DFT results

[harmonic transition-state theory on optB88-vdW//rev-vdW-DF2] reaction Ru(cymene)(chd)* → Ru(cyclo[CH2CHCHCHCHCH])(cymene)* + H* on Ru(0001) precovered with 10.1 H per nm², 1.59 nm² cell, chd: 1,3-cyclohexadiene, cymene: p-cymene (remark: the same calculation in rev-vdW-DF2 missed its lab check on clean surfaces' barriers; the search may have missed a lower arrangement of the layer; may be too fast, as any rise to the separated fragments isn't counted): log₁₀ of the forward rate constant kf (s⁻¹) at 200 °C = 7.7, log₁₀ of the forward rate constant kf (s⁻¹) at 300 °C = 8.6, log₁₀ of the forward rate constant kf (s⁻¹) at 400 °C = 9.3
[harmonic transition-state theory on r²SCAN+rVV10//rev-vdW-DF2] BH3* → BH2* + H* on Mo(110) precovered with 8.9 Cl/nm², surface cell area 1.12 nm² (remark: the same calculation in rev-vdW-DF2 missed its lab check on clean surfaces' barriers; the layer rearranges into a higher form than its reference, and a lower one may exist): log₁₀ of the forward rate constant kf (s⁻¹) at 200 °C = 9.4, log₁₀ of the forward rate constant kf (s⁻¹) at 300 °C = 10.0, log₁₀ of the forward rate constant kf (s⁻¹) at 400 °C = 10.5, log10 of the reverse rate constant in s⁻¹ at 300 °C, per site at unit coverages = 7.2